Computed values

At the rev-vdW-DF2 level, the CCHCHCO/Ir(211) adsorption system shows a shortest bond from adsorbate C to surface Ir of 1.98 Å, a shortest bond from adsorbate O to surface Ir of 2.11 Å, a longest C-C bond length within the adsorbate of 1.45 Å, a C-H bond length within the adsorbate of 1.09 Å and a C-O bond length within the adsorbate of 1.28 Å. According to rev-vdW-DF2, c-CH2CH2CH2CH2CH2CH2CH2CH on IrAl(110) with mixed Al/Ir termination has a shortest bond from adsorbate C to surface Ir of 2.22 Å, a longest C-C bond length within the adsorbate of 1.55 Å and a C-H bond length within the adsorbate of 1.15 Å.